[rev-vdW-DF2] reaction AlH3I* + Cu* → AlH2I* + CuH* on Cu(111) (remark: this method missed its lab check; a bond is so stretched that an adsorbate may be little more than its pieces): barrier height from the separately adsorbed reactants = 0.17 eV
[optB88-vdW//rev-vdW-DF2] reaction Mo(N(CH3)2)* + H* → Mo* + HN(CH3)2* on Mo(111) (remark: the same calculation in rev-vdW-DF2 missed its lab check; a lower minimum lies just before the saddle): barrier height from the separately adsorbed reactants = 1.64 eV
[optB88-vdW//rev-vdW-DF2] reaction Al(CH3)3Br* + ScBr2* → Al(CH3)2Br* + Sc(CH3)Br2* on the Al/Sc-terminated Al3Sc(111) surface (remark: the same calculation in rev-vdW-DF2 missed its lab check; an adsorbate has partly split; the saddle is only one stage's, and another may be higher; DFT didn't follow the whole path): barrier height from the separately adsorbed reactants = 0.17 eV
[r2SCAN+rVV10//rev-vdW-DF2] elementary step cyclo[CCH(O)CH2CHCHCH]* + O* -> cyclo[CCH(O)CHCHCHCH]* + OH* on the Ru(10-11) surface (remark: the same calculation in rev-vdW-DF2 missed its lab check; a much lower path may exist): barrier height from the separately adsorbed reactants = 1.66 eV